DFT results

With M06-SX, we obtain for Mo1 V3 (Fm$\bar{3}$m, No. 225) a mean density of states in a window of roughly ±0.2 eV centred on E$_{F}$ of 0.927 states/eV per atom and a Fermi-surface average of v$_{F}$ of 7.320 10⁵ m/s. Calculations on Ag1 Ga2 Pd1 Ti2 (P$\bar{6}$m2, No. 187) with DFT-HSE06 yield a mean density of states in a window of roughly ±0.2 eV centred on E$_{F}$ of 0.542 states/eV per atom. Calculations on BaMg (Pm-3m) with HSE03 yield a mean density of states in a window of roughly ±0.2 eV centred on E$_{F}$ of 0.738 states/eV per atom and a Fermi-surface average of v$_{F}$ of 5.761 10⁵ m/s. Calculations on Nb2 Ta3 W1 (Cmmm, No. 65) with DFT-HSE06 yield a mean density of states in a window of roughly ±0.2 eV centred on E$_{F}$ of 0.968 states/eV per atom. Calculations on Al1 K1 O3 (P4mm, No. 99) with optB86b-vdW yield a mean density of states in a window of roughly ±0.2 eV centred on E$_{F}$ of 1.484 states/eV per atom. Calculations on Nb2 Ta1 Zr1 (Fm$\bar{3}$m, No. 225) with LDA (VWN) yield a mean density of states in a window of roughly ±0.2 eV centred on E$_{F}$ of 1.706 states/eV per atom and a Fermi-surface average of v$_{F}$ of 4.398 10⁵ m/s. Calculations on Li2BaBiP (I4mm) with DFT (LDA) yield a mean density of states in a window of roughly ±0.2 eV centred on E$_{F}$ of 0.203 states/eV per atom. Calculations on LiFe2SiP (I4mm) with vdW-DF2 yield a mean density of states in a window of roughly ±0.2 eV centred on E$_{F}$ of 0.556 states/eV per atom. With rev-vdW-DF2, we obtain for Mo1 Ti3 (Cmcm, No. 63) a mean density of states in a window of roughly ±0.2 eV centred on E$_{F}$ of 1.416 states/eV per atom. Calculations on V2 W1 (C2/m, No. 12) with DFT (LDA) yield a mean density of states in a window of roughly ±0.2 eV centred on E$_{F}$ of 1.130 states/eV per atom. Calculations on MnGa2Sn6 (P-62m) with DFT (LDA) (remark: not the ground state) yield a mean density of states in a window of roughly ±0.2 eV centred on E$_{F}$ of 0.621 states/eV per atom and a largest local magnetic moment (spin contribution) of 2.603 μ_B. With DFT-PBEsol, we obtain for YHfAu2Ge2 (P-3m1) a mean density of states in a window of roughly ±0.2 eV centred on E$_{F}$ of 0.568 states/eV per atom, a Voigt–Reuss–Hill shear modulus of 41.07 GPa, a modulus of elasticity (Hill average) of 110.0 GPa, a polycrystalline Poisson's ratio ν (Hill average) of 0.338, a longitudinal acoustic velocity (polycrystalline average) of 3.811 km/s and a polycrystalline shear wave velocity of 1.883 km/s. With DFT-PBEsol, we obtain for CuIn (P63/mmc) (+3% uniaxial strain along [1-100], other dimensions held) a mean density of states in a window of roughly ±0.2 eV centred on E$_{F}$ of 0.441 states/eV per atom, a Fermi-surface average of v$_{F}$ of 10.13 10⁵ m/s, a strain energy of 4.877 meV per atom and an applied uniaxial stress (σ > 0 for tension) of 2.831 GPa. With WC, we obtain for ditungsten boride (I4/mcm, No. 140) (under biaxial strain of +1.5% in the (110) plane) a mean density of states in a window of roughly ±0.2 eV centred on E$_{F}$ of 0.578 states/eV per atom. With WC, we obtain for Ru1 Si2 V5 (P$\bar{4}$m2, No. 115) (fixed V$_{5}$RuGe$_{2}$ cell) a mean density of states in a window of roughly ±0.2 eV centred on E$_{F}$ of 0.545 states/eV per atom. With OFR2, we obtain for LaCuO3 (R-3c) (+1.2% uniaxial strain along [11-20]) a mean density of states in a window of roughly ±0.2 eV centred on E$_{F}$ of 0.269 states/eV per atom. Calculations on Al1 Cu4 Pt1 (F$\bar{4}$3m, No. 216) (fixed MgPtCu$_{4}$ cell) with HSEsol+SOC yield a mean density of states in a window of roughly ±0.2 eV centred on E$_{F}$ of 0.268 states/eV per atom. Calculations on Cr1 Zr7 (Cmmm, No. 65) with DFT-r2SCAN yield a mean density of states in a window of roughly ±0.2 eV centred on E$_{F}$ of 1.215 states/eV per atom. Calculations on Se1 Ta2 (P4/nmm, No. 129) (+2.4% strain applied along the [100] axis) with rVV10 yield a mean density of states in a window of roughly ±0.2 eV centred on E$_{F}$ of 0.649 states/eV per atom, a strain energy of 5.324 meV per atom and an applied uniaxial stress (σ > 0 for tension) of 3.687 GPa. With DFT (LDA), we obtain for Cu1 Y4 Zn1 (P4/mmm, No. 123) a mean density of states in a window of roughly ±0.2 eV centred on E$_{F}$ of 1.304 states/eV per atom. With DFT-PBEsol, we obtain for Li1 Ru3 Si2 (P4/mmm, No. 123) a mean density of states in a window of roughly ±0.2 eV centred on E$_{F}$ of 0.702 states/eV per atom, a Voigt–Reuss–Hill shear modulus of 92.94 GPa, a modulus of elasticity (Hill average) of 236.7 GPa, an elastic stiffness coefficient c$_{11}$ of 351.9 GPa, an elastic stiffness coefficient c$_{12}$ of 155.0 GPa and an elastic stiffness coefficient c$_{13}$ of 97.87 GPa. With DFT-HSE06, we obtain for C1 Sn1 Y1 Zr1 (P6$_{3}$mc, No. 186) a mean density of states in a window of roughly ±0.2 eV centred on E$_{F}$ of 0.220 states/eV per atom. With DFT-r2SCAN, we obtain for Ga1 Si1 Ti1 (Cmcm, No. 63) (at a pressure of 6 GPa) a mean density of states in a window of roughly ±0.2 eV centred on E$_{F}$ of 0.463 states/eV per atom. Calculations on Al1 Mn1 Rh2 (Fm$\bar{3}$m, No. 225) with DFT (LDA) yield a mean density of states in a window of roughly ±0.2 eV centred on E$_{F}$ of 0.553 states/eV per atom, a Fermi-surface average of v$_{F}$ of 1.947 10⁵ m/s, a degree of spin polarisation around E$_{F}$ of 90.89 % and a largest local magnetic moment (spin contribution) of 3.275 μ_B.